| Crystal | System | Method | Remark | Result |
|---|---|---|---|---|
| CF3 adsorbed on hydroxylated α-Al2O3(0001), with 15.3 bridging OH per nm² | coverage 0.73 per nm², intact | r²SCAN+rVV10 | - | slab deformation energy 0.02 eV; distortion energy of the adsorbate, E_dist,ads 0.01 eV; interaction energy of the deformed adsorbate and surface -0.35 eV; nonlocal vdW term of the adsorption energy -0.16 eV; ZPE change on adsorption 0.01 eV; largest harmonic wavenumber of the adsorbed species 1204 cm-1 |
| gaseous CaH2 | name: calcium dihydride | ωB97M-V//ωB97X-D3(BJ) | - | contribution of calcium 4s atomic orbitals to the molecular orbital holding the excess electron in the relaxed anion 41 %; contribution of hydrogen 1s atomic orbitals to the molecular orbital holding the excess electron in the relaxed anion 14 %; fraction of the excess-electron orbital not spanned by the occupied free-atom shells at the anion equilibrium geometry 45 %; √⟨r²⟩ of the excess-electron orbital at the anion's equilibrium structure 3.2 Å |
| hydrogen-terminated silicon (100)-(2×1) with one hydrogen atom at each end of every dimer | band of the skeletal bend at N bonded to two C and Hf (mixed with the skeletal bend at Hf bonded to three N and Si; the higher in wavenumber of 2 such; 2 modes per cell) at the reacting site after the step Si-H* + Hf(NEtMe)4 → Si-Hf(NEtMe)3* + HNEtMe, slab model with a cell area of 1.2 nm² | rev-vdW-DF2 | the product may have lower forms | intensity-weighted mean harmonic frequency 415 cm-1 |
| decomposition of chemisorbed or physisorbed CH₃CH₂CH₂ to surface-bound CH₃CHCH₂ and H on Al/Ir-terminated IrAl(110) | - | rev-vdW-DF2 | this method missed its lab check | reaction barrier measured from the adsorbed reactant 0.56 eV |
| a-Ta₂O₅ (4.7 OH/nm²) | reaction O-H* + Hf(NMe2)4 → O-Hf(NMe2)3* + HNMe2 (Hf(NMe2)4 = tetrakis(dimethylamido)hafnium) at a full inhibitor layer of (dimethylamino)trimethylsilane (bound by SiMe3(NMe2) + H* → SiC3H9* + C2H7N; 3.9 per nm²), less one molecule per cell,, 1.27 nm² periodic slab model | r²SCAN+rVV10 | an unconfirmed saddle; one patch of a glass that a learned potential made; the slab has a lower form | q_Bader of the reacting O atom at the transition state -1.19 e; q_Bader of the reacting H atom at the transition state 0.46 e; q_Bader of the reacting Hf atom at the transition state 2.39 e; q_Bader of the reacting N atom at the transition state -1.19 e |
| B located at the Σ7 (321)[1̄11] symmetrical tilt grain boundary in body-centred cubic W | solute coverage of one atom per 0.94 nm² | RPBE | only its sign in r2SCAN was checked against measurements | Rice-Wang ΔW_sep per solute, no solute migration to a better surface site after cleavage (< 0 embrittling) 0.82 eV |
| amorphous Si₃N₄ film surface with NH₂ and NH site densities of 4.3 and 4.3 nm⁻², respectively | reaction Mo(C6H6)2 → Mo(C6H6)* + C6H6, surface cell area 1.16 nm², p = 10 Pa | transition-state theory on optB88-vdW//r²SCAN+rVV10 | r2SCAN+rVV10 missed its lab check on sticking probabilities; a lower path may exist; a structure isn't fully relaxed; its edge-sharing tetrahedra may be unusually reactive; one patch of a glass that a learned potential made; the saddle may be that of another motion; the slab has a lower form | log10 of the probability of reaction per gas-surface collision at 250 °C -15.0 |
| gas-phase reaction ZrCl4(NHMe2) → ZrCl4 + HNMe2 | - | a collision-limit estimate on ωB97M(2)//PBE0-D3(BJ) | not checked against measurements | log10 of the upper-bound first-order rate constant (s⁻¹) in the high-pressure limit at 200 °C 6.2; log10 of the upper-bound first-order rate constant (s⁻¹) in the high-pressure limit at 300 °C 8.3; log10 of the upper-bound first-order rate constant (s⁻¹) in the high-pressure limit at 400 °C 9.7 |